Computed values

With DFT (LDA), we obtain for Mg4Sn2SiGeN8 (P1) (remark: doubtful: it includes the strain energy of another functional's geometry) a formation energy per atom of -0.93 eV atom⁻¹. With DFT-PBE, we obtain for a nanosheet of boron nitride (P$\bar{6}$m2) (1 ML) (remark: doubtful: it includes the strain energy of another functional's geometry) a formation energy per atom of -1.25 eV atom⁻¹. With PW91, we obtain for ordered Cd$_{0.5}$Zn$_{0.5}$Te (I$\bar{4}$2d) (remark: doubtful: it includes the strain energy of another functional's geometry) a formation energy per atom of -0.45 eV atom⁻¹. With SevenNet-l3i5+D3(BJ) (machine-learned potential), we obtain for Al$_{2}$Ga$_{5}$InSe$_{8}$ (P3m1) a formation energy per atom of -0.57 eV atom⁻¹. With DFT-PBEsol, we obtain for HfO$_{8}$Si$_{2}$Zr (I$\bar{4}$) (remark: doubtful: it includes the strain energy of another functional's geometry) a formation energy per atom of -3.23 eV atom⁻¹. Calculations on rock-salt cesium chloride with DFT-PBEsol yield a formation energy per atom of -2.03 eV atom⁻¹. In experiments on CsCl (Pm-3m), the formation enthalpy is -433 kJ/mol (298 K). With DFT-PBE, we obtain for Ge$_{4}$HfSi$_{4}$TaTi$_{2}$ (C222) (remark: doubtful: it includes the strain energy of another functional's geometry) a formation energy per atom of -0.41 eV atom⁻¹. Calculations on AsHg$_{3}$ISSe$_{3}$ (P6$_{3}$mc) with PBE+D3(BJ) yield a formation energy per atom of -0.23 eV atom⁻¹.